Q: What does transition-state theory on r²SCAN-D4//PBE0-D3(BJ) give for the gas-phase reaction SiMe3(OEt) → SiHMe3 + MeCHO (remark: not checked against measurements)?
A: The decadic logarithm of k∞ in s⁻¹ at a temperature of 200 °C is -18.5, the decadic logarithm of k∞ in s⁻¹ at a temperature of 300 °C is -12.9 and the decadic logarithm of k∞ in s⁻¹ at a temperature of 400 °C is -9.0.

Task: estimate the transition-state theory on ωB97M-V//PBE0-D3(BJ) result for the gas-phase reaction BiEt3 → BiHEt2 + C2H4 (remark: not checked against measurements).
Answer: decadic logarithm of k∞ in s⁻¹ at a temperature of 200 °C -12.8, decadic logarithm of k∞ in s⁻¹ at a temperature of 300 °C -8.2 and decadic logarithm of k∞ in s⁻¹ at a temperature of 400 °C -4.9

Q: What does transition-state theory on ωB97M-V//PBE0-D3(BJ) give for the gas-phase reaction MoCpEt(CO)3 → MoCpH(CO)3 + C2H4 (remark: not checked against measurements)?
A: The decadic logarithm of k∞ in s⁻¹ at a temperature of 200 °C is -9.1, the decadic logarithm of k∞ in s⁻¹ at a temperature of 300 °C is -5.1 and the decadic logarithm of k∞ in s⁻¹ at a temperature of 400 °C is -2.2.

Q: What does transition-state theory on ωB97M(2)//PBE0-D3(BJ) give for the gas-phase reaction In(nPr)3 → InH(nPr)2 + propene (remark: not checked against measurements)?
A: The decadic logarithm of k∞ in s⁻¹ at a temperature of 200 °C is -2.3, the decadic logarithm of k∞ in s⁻¹ at a temperature of 300 °C is 0.5 and the decadic logarithm of k∞ in s⁻¹ at a temperature of 400 °C is 2.5.

Task: estimate the transition-state theory on PBE0-D3(BJ) result for the gas-phase reaction TiH(NMe2)3 → Ti(NMe2)2 + HNMe2 (remark: not checked against measurements; the saddle lies below the separated products; the products need a change of spin).
Answer: decadic logarithm of k∞ in s⁻¹ at a temperature of 200 °C -8.8, decadic logarithm of k∞ in s⁻¹ at a temperature of 300 °C -4.8 and decadic logarithm of k∞ in s⁻¹ at a temperature of 400 °C -2.1

Q: What does transition-state theory on ωB97M(2)//PBE0-D3(BJ) give for the gas-phase reaction Zr(NEt2)(OMe)3 → ZrH(OMe)3 + EtN=CHMe (remark: not checked against measurements; the saddle lies below the separated products)?
A: The decadic logarithm of k∞ in s⁻¹ at a temperature of 200 °C is -5.1, the decadic logarithm of k∞ in s⁻¹ at a temperature of 300 °C is -1.9 and the decadic logarithm of k∞ in s⁻¹ at a temperature of 400 °C is 0.3.

Q: What does transition-state theory on CCSD(T)//ωB97M-V give for the gas-phase reaction Hf(MeCp)Et3 → Hf(MeCp)HEt2 + C2H4 (remark: not checked against measurements; the saddle lies below the separated products)?
A: The decadic logarithm of k∞ in s⁻¹ at a temperature of 200 °C is -0.6, the decadic logarithm of k∞ in s⁻¹ at a temperature of 300 °C is 1.6 and the decadic logarithm of k∞ in s⁻¹ at a temperature of 400 °C is 3.2.

Q: What does transition-state theory on CCSD(T)//PBE0-D3(BJ) give for the gas-phase reaction Sc(OEt)3 → ScH(OEt)2 + MeCHO (remark: not checked against measurements; the saddle lies below the separated products)?
A: The decadic logarithm of k∞ in s⁻¹ at a temperature of 200 °C is -9.5, the decadic logarithm of k∞ in s⁻¹ at a temperature of 300 °C is -4.6 and the decadic logarithm of k∞ in s⁻¹ at a temperature of 400 °C is -1.2.

Task: estimate the transition-state theory on PBE0-D3(BJ) result for the gas-phase reaction As(NiPr2)3 → As(NHiPr)(NiPr2)2 + propene (remark: not checked against measurements).
Answer: decadic logarithm of k∞ in s⁻¹ at a temperature of 200 °C -15.0, decadic logarithm of k∞ in s⁻¹ at a temperature of 300 °C -10.0 and decadic logarithm of k∞ in s⁻¹ at a temperature of 400 °C -6.4

Q: What does transition-state theory on r²SCAN-D4//PBE0-D3(BJ) give for the gas-phase reaction Zn(OEt)2 → Zn(OH)(OEt) + C2H4 (remark: not checked against measurements)?
A: The decadic logarithm of k∞ in s⁻¹ at a temperature of 200 °C is -12.2, the decadic logarithm of k∞ in s⁻¹ at a temperature of 300 °C is -7.6 and the decadic logarithm of k∞ in s⁻¹ at a temperature of 400 °C is -4.3.

Q: What does transition-state theory on r²SCAN-D4//PBE0-D3(BJ) give for the gas-phase reaction TeH(vinyl) → TeH2 + C2H2 (remark: not checked against measurements)?
A: The decadic logarithm of k∞ in s⁻¹ at a temperature of 200 °C is -11.2, the decadic logarithm of k∞ in s⁻¹ at a temperature of 300 °C is -6.7 and the decadic logarithm of k∞ in s⁻¹ at a temperature of 400 °C is -3.5.

Q: What does transition-state theory on ωB97M(2)//PBE0-D3(BJ) give for the gas-phase reaction GeCl3(OEt) → GeCl3(OH) + C2H4 (remark: not checked against measurements)?
A: The decadic logarithm of k∞ in s⁻¹ at a temperature of 200 °C is -13.5, the decadic logarithm of k∞ in s⁻¹ at a temperature of 300 °C is -8.7 and the decadic logarithm of k∞ in s⁻¹ at a temperature of 400 °C is -5.3.

Task: estimate the transition-state theory on ωB97M(2)//PBE0-D3(BJ) result for the gas-phase reaction TeHI → Te + HI (remark: not checked against measurements; the products need a change of spin).
Answer: decadic logarithm of k∞ in s⁻¹ at a temperature of 200 °C -5.7, decadic logarithm of k∞ in s⁻¹ at a temperature of 300 °C -2.3 and decadic logarithm of k∞ in s⁻¹ at a temperature of 400 °C 0.0

Q: What does transition-state theory on r²SCAN-D4//PBE0-D3(BJ) give for the gas-phase reaction Sc(vinyl)3 → ScH(vinyl)2 + C2H2 (remark: not checked against measurements; the saddle lies below the separated products)?
A: The decadic logarithm of k∞ in s⁻¹ at a temperature of 200 °C is -6.0, the decadic logarithm of k∞ in s⁻¹ at a temperature of 300 °C is -2.0 and the decadic logarithm of k∞ in s⁻¹ at a temperature of 400 °C is 0.9.

Task: estimate the transition-state theory on r²SCAN-D4//PBE0-D3(BJ) result for the gas-phase reaction GaCl2(OtBu) → GaCl2(OH) + Me2C=CH2 (remark: not checked against measurements).
Answer: decadic logarithm of k∞ in s⁻¹ at a temperature of 200 °C -8.1, decadic logarithm of k∞ in s⁻¹ at a temperature of 300 °C -4.1 and decadic logarithm of k∞ in s⁻¹ at a temperature of 400 °C -1.4

Q: What does transition-state theory on ωB97M-V//PBE0-D3(BJ) give for the gas-phase reaction Sb(OiPr)3 → Sb(OH)(OiPr)2 + propene (remark: not checked against measurements)?
A: The decadic logarithm of k∞ in s⁻¹ at a temperature of 200 °C is -13.6, the decadic logarithm of k∞ in s⁻¹ at a temperature of 300 °C is -8.9 and the decadic logarithm of k∞ in s⁻¹ at a temperature of 400 °C is -5.5.

Task: estimate the transition-state theory on PBE0-D3(BJ) result for the gas-phase reaction ZrCl3(NEt2) → ZrHCl3 + EtN=CHMe (remark: not checked against measurements; the saddle lies below the separated products).
Answer: decadic logarithm of k∞ in s⁻¹ at a temperature of 200 °C -6.2, decadic logarithm of k∞ in s⁻¹ at a temperature of 300 °C -2.8 and decadic logarithm of k∞ in s⁻¹ at a temperature of 400 °C -0.3

Q: What does transition-state theory on CCSD(T)//PBE0-D3(BJ) give for the gas-phase reaction GaH3 → GaH + H2 (remark: not checked against measurements)?
A: The decadic logarithm of k∞ in s⁻¹ at a temperature of 200 °C is -11.5, the decadic logarithm of k∞ in s⁻¹ at a temperature of 300 °C is -7.0 and the decadic logarithm of k∞ in s⁻¹ at a temperature of 400 °C is -3.8.

Task: estimate the transition-state theory on CCSD(T)//PBE0-D3(BJ) result for the gas-phase reaction ZnH(NEt2) → ZnH2 + EtN=CHMe (remark: not checked against measurements).
Answer: decadic logarithm of k∞ in s⁻¹ at a temperature of 200 °C -4.7, decadic logarithm of k∞ in s⁻¹ at a temperature of 300 °C -1.4 and decadic logarithm of k∞ in s⁻¹ at a temperature of 400 °C 0.9

Task: estimate the transition-state theory on PBE0-D3(BJ) result for the gas-phase reaction Sb(iBu)3 → SbH(iBu)2 + Me2C=CH2 (remark: not checked against measurements).
Answer: decadic logarithm of k∞ in s⁻¹ at a temperature of 200 °C -13.3, decadic logarithm of k∞ in s⁻¹ at a temperature of 300 °C -8.5 and decadic logarithm of k∞ in s⁻¹ at a temperature of 400 °C -5.1

Q: What does transition-state theory on CCSD(T)//PBE0-D3(BJ) give for the gas-phase reaction SeH(OtBu) → SeH(OH) + Me2C=CH2 (remark: not checked against measurements)?
A: The decadic logarithm of k∞ in s⁻¹ at a temperature of 200 °C is -11.5, the decadic logarithm of k∞ in s⁻¹ at a temperature of 300 °C is -7.0 and the decadic logarithm of k∞ in s⁻¹ at a temperature of 400 °C is -3.9.

Q: What does transition-state theory on ωB97M-V//PBE0-D3(BJ) give for the gas-phase reaction AsH2Et → AsH3 + C2H4 (remark: not checked against measurements)?
A: The decadic logarithm of k∞ in s⁻¹ at a temperature of 200 °C is -17.3, the decadic logarithm of k∞ in s⁻¹ at a temperature of 300 °C is -11.9 and the decadic logarithm of k∞ in s⁻¹ at a temperature of 400 °C is -8.0.

Q: What does transition-state theory on r²SCAN-D4//PBE0-D3(BJ) give for the gas-phase reaction ZrCp(NMe2)3 → ZrCpH(NMe2)2 + MeN=CH2 (remark: not checked against measurements)?
A: The decadic logarithm of k∞ in s⁻¹ at a temperature of 200 °C is -8.2, the decadic logarithm of k∞ in s⁻¹ at a temperature of 300 °C is -4.5 and the decadic logarithm of k∞ in s⁻¹ at a temperature of 400 °C is -1.9.

Task: estimate the transition-state theory on CCSD(T)//PBE0-D3(BJ) result for the gas-phase reaction SnCl3(NHEt) → SnCl3(NH2) + C2H4 (remark: not checked against measurements).
Answer: decadic logarithm of k∞ in s⁻¹ at a temperature of 200 °C -17.3, decadic logarithm of k∞ in s⁻¹ at a temperature of 300 °C -11.9 and decadic logarithm of k∞ in s⁻¹ at a temperature of 400 °C -8.1

Task: estimate the transition-state theory on CCSD(T)//PBE0-D3(BJ) result for the gas-phase reaction SnH3(tBu) → SnH4 + Me2C=CH2 (remark: not checked against measurements).
Answer: decadic logarithm of k∞ in s⁻¹ at a temperature of 200 °C -24.9, decadic logarithm of k∞ in s⁻¹ at a temperature of 300 °C -18.2 and decadic logarithm of k∞ in s⁻¹ at a temperature of 400 °C -13.4

Q: What does transition-state theory on ωB97M-V//PBE0-D3(BJ) give for the gas-phase reaction Si(iBu)(OMe)3 → SiH(OMe)3 + Me2C=CH2 (remark: not checked against measurements)?
A: The decadic logarithm of k∞ in s⁻¹ at a temperature of 200 °C is -21.1, the decadic logarithm of k∞ in s⁻¹ at a temperature of 300 °C is -15.1 and the decadic logarithm of k∞ in s⁻¹ at a temperature of 400 °C is -10.9.

Task: estimate the transition-state theory on ωB97M-V//PBE0-D3(BJ) result for the gas-phase reaction Mo(OEt)5 → Mo(OH)(OEt)4 + C2H4 (remark: not checked against measurements).
Answer: decadic logarithm of k∞ in s⁻¹ at a temperature of 200 °C -12.7, decadic logarithm of k∞ in s⁻¹ at a temperature of 300 °C -8.1 and decadic logarithm of k∞ in s⁻¹ at a temperature of 400 °C -4.9

Q: What does transition-state theory on r²SCAN-D4//ωB97M-V give for the gas-phase reaction Se(vinyl)2 → SeH(vinyl) + C2H2 (remark: not checked against measurements)?
A: The decadic logarithm of k∞ in s⁻¹ at a temperature of 200 °C is -19.8, the decadic logarithm of k∞ in s⁻¹ at a temperature of 300 °C is -13.9 and the decadic logarithm of k∞ in s⁻¹ at a temperature of 400 °C is -9.7.

Task: estimate the transition-state theory on ωB97M-V//PBE0-D3(BJ) result for the gas-phase reaction SnMe3(OEt) → SnHMe3 + MeCHO (remark: not checked against measurements).
Answer: decadic logarithm of k∞ in s⁻¹ at a temperature of 200 °C -9.8, decadic logarithm of k∞ in s⁻¹ at a temperature of 300 °C -5.7 and decadic logarithm of k∞ in s⁻¹ at a temperature of 400 °C -2.9

Task: estimate the transition-state theory on ωB97M(2)//PBE0-D3(BJ) result for the gas-phase reaction Ti(C5Me5)H(OMe)2 → Ti(C5Me5)(OMe) + MeOH (remark: not checked against measurements; the saddle lies below the separated products; the program warned about an electronic state; the products need a change of spin).
Answer: decadic logarithm of k∞ in s⁻¹ at a temperature of 200 °C -12.4, decadic logarithm of k∞ in s⁻¹ at a temperature of 300 °C -7.9 and decadic logarithm of k∞ in s⁻¹ at a temperature of 400 °C -4.7

Q: What does transition-state theory on PBE0-D3(BJ) give for the gas-phase reaction B(OtBu)3 → B(OH)(OtBu)2 + Me2C=CH2 (remark: not checked against measurements)?
A: The decadic logarithm of k∞ in s⁻¹ at a temperature of 200 °C is -11.1, the decadic logarithm of k∞ in s⁻¹ at a temperature of 300 °C is -6.6 and the decadic logarithm of k∞ in s⁻¹ at a temperature of 400 °C is -3.4.

Task: estimate the transition-state theory on ωB97M-V//PBE0-D3(BJ) result for the gas-phase reaction Zr(NEt2)4 → Zr(NHEt)(NEt2)3 + C2H4 (remark: not checked against measurements).
Answer: decadic logarithm of k∞ in s⁻¹ at a temperature of 200 °C -16.4, decadic logarithm of k∞ in s⁻¹ at a temperature of 300 °C -11.3 and decadic logarithm of k∞ in s⁻¹ at a temperature of 400 °C -7.6